yttrium manganese iron germanide YMnFeGe2, (100) surface slab, thickness ≈ 8 Å, Re substituted for the outermost Mn | DFT-PBEsol | mean NN distance: 2.490 angstrom | thickness d from the bottommost to the topmost atom: 6.826 angstrom | first-neighbor distance from a substitutional site to the film's host atoms: 2.389 angstrom
cubic magnesium scandium nitride Mg2Sc6N in No. 225, (111) slab, t_film = 10.4 Å | DFT (r2SCAN) | mean NN distance: 2.426 angstrom | extent of the slab's atomic coordinates along the surface normal: 7.891 angstrom | minimum nearest-neighbour distance: 2.180 angstrom
TaPd6Cu5 in Cmmm, (010) surface, 5.9 Å film | DFT (r2SCAN) | mean NN distance: 2.592 angstrom | extent of the slab's atomic coordinates along the surface normal: 3.929 angstrom | minimum nearest-neighbour distance: 2.560 angstrom
orthorhombic OsGa2 intermetallic in No. 70, (001) slab, t_film = 10.9 Å | DFT (r2SCAN) | mean NN distance: 2.551 angstrom | extent of the slab's atomic coordinates along the surface normal: 8.954 angstrom | minimum nearest-neighbour distance: 2.491 angstrom
Au5Ag2Cu in I4/mmm, (100) surface, 6.0 Å film | DFT (r2SCAN) | mean NN distance: 2.796 angstrom | extent of the slab's atomic coordinates along the surface normal: 4.160 angstrom | minimum nearest-neighbour distance: 2.716 angstrom
monoclinic VPt4Pd2 intermetallic in No. 12, (110) slab, t_film = 7.0 Å | DFT (r2SCAN) | mean NN distance: 2.481 angstrom | extent of the slab's atomic coordinates along the surface normal: 6.073 angstrom | minimum nearest-neighbour distance: 2.359 angstrom
rhombohedral cadmium chloride in No. 166, 2D slab, 5-layer | r2SCAN+D3(BJ) | mean NN distance: 2.643 angstrom | thickness d from the bottommost to the topmost atom: 26.37 angstrom | mean layer spacing: 5.869 angstrom
Hf4S7Se in Cm, sheet, 1 layer | r2SCAN+D3(BJ) | mean NN distance: 2.549 angstrom | thickness d from the bottommost to the topmost atom: 3.092 angstrom | lattice parameter along the a axis: 3.655 angstrom | cell parameter along the b axis: 12.64 angstrom
monoclinic Sr2GaSbP in No. 11, (100) slab, t_film = 7.0 Å | DFT (r2SCAN) | mean NN distance: 2.671 angstrom | extent of the slab's atomic coordinates along the surface normal: 4.984 angstrom | minimum nearest-neighbour distance: 2.297 angstrom
tetragonal ZrCoPt2 intermetallic in No. 139, (100) slab, t_film = 3.9 Å | DFT (r2SCAN) | mean NN distance: 2.708 angstrom | extent of the slab's atomic coordinates along the surface normal: 2.063 angstrom | minimum nearest-neighbour distance: 2.702 angstrom
RhAsTe, (001) surface slab, thickness ≈ 12 Å, P substituted for the outermost As | DFT-PBEsol | mean NN distance: 2.449 angstrom | thickness d from the bottommost to the topmost atom: 10.80 angstrom | first-neighbor distance from a substitutional site to the film's host atoms: 2.271 angstrom
tetragonal titanium indium carbide Ti4In2C in No. 141, (001) slab, t_film = 12.7 Å | DFT (r2SCAN) | mean NN distance: 2.332 angstrom | extent of the slab's atomic coordinates along the surface normal: 10.73 angstrom | minimum nearest-neighbour distance: 2.053 angstrom